Calculated properties

cubic RuAl [Pm-3m, #221], substitutional Si on the Ru sublattice at an anti-phase boundary on (112), 1/2[11-1] shift, after a sideways translation away from the ideal geometry / r²SCAN (remark: not checked against measurements; may be too low, as whole planes slid) / segregation energy (on the site nearest the fault plane, negative if bound) -1.122 eV
cubic Ta [Im-3m, #229], substitutional V on the Ta site at the maximum of the generalized stacking fault energy (GSFE) curve for 1/2[1-11] slip on the (110) plane / r²SCAN (remark: not checked against measurements) / segregation energy (on the site nearest the fault plane, negative if bound) 0.012 eV / segregation energy (on the lowest site near the fault, negative if bound) 0.007 eV / change in the fault energy per 1% of sites (estimated for a dilute random solution) 1.0 mJ/m²
GaAs [F-43m], As on Ga's site at the extrinsic stacking fault on (111), charge 0 / r2SCAN (VASP) (remark: not checked against measurements) / segregation energy (on the site nearest the fault plane, negative if bound) -0.114 eV / segregation energy (on the lowest site near the fault, negative if bound) -0.115 eV / change in the fault energy per 1% of sites (of the Ga sites, estimated for a dilute random solution) -3.6 mJ/m²
cubic Rh [Fm-3m, #225], Cd substituting for Rh at the (111) coherent twin boundary / RPBE on r2SCAN geometries (remark: not checked against measurements) / segregation energy (on the site nearest the fault plane, negative if bound) -0.063 eV
Ge [Fd-3m], Se on Ge's site at the extrinsic stacking fault on (111), charge 0 / r2SCAN (VASP) (remark: not checked against measurements; the reference site may not be converged) / segregation energy (on the site nearest the fault plane, negative if bound) -0.170 eV / change in the fault energy per 1% of sites (estimated for a dilute random solution) -12.5 mJ/m²
hexagonal TaSi2 [P6222, #180], Cr substituting for Ta at the (0001) stacking fault, R = 1/6[2-1-10] / PBEsol on r2SCAN geometries (remark: not checked against measurements; this method finds another magnetic state) / segregation energy (on the site nearest the fault plane, negative if bound) 0.203 eV / segregation energy (on the lowest site near the fault, negative if bound) -0.027 eV
hexagonal GaN [P63mc, #186], substitutional Zr solute on the Ga site at the (0001) growth fault (I1), defect charge of +1 / r²SCAN (remark: not checked against measurements) / segregation energy (on the site nearest the fault plane, negative if bound, from the side of the polar fault on which the guest's energy is lower) 0.034 eV / segregation energy (on the lowest site near the fault, negative if bound, from the side of the polar fault on which the guest's energy is lower) 0.006 eV
cubic Mo [Im-3m, #229], Mo vacancy at the (112) coherent twin boundary / RPBE on r2SCAN geometries (remark: not checked against measurements; the reference site may not be converged) / segregation energy (on the site nearest the fault plane, negative if bound) 0.174 eV / segregation energy (on the lowest site near the fault, negative if bound) -0.344 eV
SiC [P63mc], interstitial Cu at the stacking fault (4,1) on (0001), 4H polytype, Zhdanov numbers counted towards the Si face, charge +1 / r2SCAN (VASP) (remark: not checked against measurements; uncertain by about 0.005 eV from the potential step across the fault) / segregation energy (on the lowest site in or beside the fault, negative if bound, from the side of the polar fault on which the guest's energy is lower) 0.009 eV
cubic W [Im-3m, #229], substitutional Sc on the W site at the maximum of the generalized stacking fault energy (GSFE) curve for 1/2[1-11] slip on the (110) plane / PBEsol on r2SCAN geometries (remark: not checked against measurements) / segregation energy (on the site nearest the fault plane, negative if bound) -0.193 eV
hexagonal Ru [P63/mmc, #194], N interstitial at the (0001) I2 stacking fault / r²SCAN (remark: not checked against measurements) / segregation energy (on the lowest site in the fault, negative if bound) -1.793 eV
cubic Al [Fm-3m, #225], substitutional P on the Al site at the (111) intrinsic stacking fault / PBEsol on rescaled r2SCAN geometries (VASP) (remark: not checked against measurements) / segregation energy (on the site nearest the fault plane, negative if bound) -0.086 eV
AlN [P63mc], Be on Al's site at the I1 stacking fault on (0001), charge -1 / HSE06 on r2SCAN geometries (remark: not checked against measurements) / segregation energy (on the site nearest the fault plane, negative if bound, from the side of the polar fault on which the guest's energy is lower) 0.273 eV / segregation energy (on the lowest site near the fault, negative if bound, from the side of the polar fault on which the guest's energy is lower) 0.004 eV
hexagonal Zr [P63/mmc, #194], B interstitial at the (0001) I2 stacking fault / PBEsol on r2SCAN geometries (remark: not checked against measurements) / segregation energy (on the lowest site in the fault, negative if bound) -0.122 eV
cubic Pt [Fm-3m, #225], Sn substituting for Pt at the (111) coherent twin boundary / RPBE on r2SCAN geometries (remark: not checked against measurements) / segregation energy (on the site nearest the fault plane, negative if bound) -0.056 eV / segregation energy (on the lowest site near the fault, negative if bound) -0.060 eV
GaP [F-43m], Bi on P's site at the intrinsic stacking fault on (111), charge 0 / HSE06 on r2SCAN geometries (VASP) (remark: not checked against measurements) / segregation energy (on the site nearest the fault plane, negative if bound) -0.047 eV
N_Ir defect 0.8 Å beneath the Si-terminated (011) surface of IrSi, b < a < c setting, N relaxes off-site / RPBE on rescaled rev-vdW-DF2 geometries (remark: the same calculation in rev-vdW-DF2 missed its lab check on pure metals; run without spin, though it may be magnetic; reference state: a whole plane shifted sideways, so it may depend on the slab's size) / segregation energy (from the like site 3.5 Å deep, negative if this site is favored) -0.09 eV
substitutional Cl at the Ni site 0.5 Å below the Ni/Si-terminated NiSi(111) surface, b < a < c setting, Cl relaxes off-site / RPBE on rescaled rev-vdW-DF2 geometries (remark: the same calculation in rev-vdW-DF2 missed its lab check on pure metals; metastable, as the impurity lies lower away from the site; reference state: metastable, as a structure with a displaced host atom lies over 1 eV lower) / segregation energy (from the like site 4.0 Å deep, negative if this site is favored) -4.44 eV
Hf replacing one Si atom at a depth of 3.1 Å in Ni-terminated δ-Ni2Si(100), crystal axes b, a, c in order of increasing length / RPBE on rescaled rev-vdW-DF2 geometries (remark: the same calculation in rev-vdW-DF2 missed its lab check on pure metals; metastable, as a structure with a displaced host atom lies lower; reference state: metastable, as a structure with a displaced host atom lies lower) / segregation energy (from the like site 3.5 Å deep, negative if this site is favored) -0.09 eV
cubic Cu [Fm-3m, #225], Pd_Cu at the (111) extrinsic stacking fault / RPBE on r2SCAN geometries (remark: not checked against measurements) / segregation energy (on the site nearest the fault plane, negative if bound) 0.007 eV / segregation energy (on the lowest site near the fault, negative if bound) 0.004 eV
cubic Ag [Fm-3m, #225], substitutional W on the Ag site at the (111) intrinsic stacking fault / r²SCAN (remark: not checked against measurements) / segregation energy (on the site nearest the fault plane, negative if bound) 0.041 eV / segregation energy (on the lowest site near the fault, negative if bound) 0.004 eV
Co/Si-terminated CoSi(100) with one Si atom 3.0 Å below the surface replaced by Nb / RPBE on rescaled rev-vdW-DF2 geometries (remark: the same calculation in rev-vdW-DF2 missed its lab check on pure metals) / segregation energy (from the like site 4.4 Å deep, negative if this site is favored) -0.08 eV
cubic AlP [F-43m, #216], substitutional Ca on the Al site at the (111) intrinsic stacking fault, defect charge of -1 / PBEsol on rescaled r2SCAN geometries (VASP) (remark: not checked against measurements; uncertain by about 0.005 eV from the potential step across the fault) / segregation energy (on the site nearest the fault plane, negative if bound, from the side of the polar fault on which the guest's energy is lower) -0.116 eV
cubic AlAs [F-43m, #216], lithium interstitial at an intrinsic-type stacking fault with (111) fault plane, defect charge of +1 / r²SCAN (remark: not checked against measurements) / segregation energy (on the lowest site in the fault, negative if bound, from the side of the polar fault on which the guest's energy is lower) 0.076 eV / segregation energy (on the lowest site near the fault, negative if bound, from the side of the polar fault on which the guest's energy is lower) -0.003 eV